Calculated properties

Fe2PtNi9 in Cmmm (+1.6% uniaxial strain along [100]) was studied in DFT-PBEsol, where its average volume per atom equals 11 Å3/atom.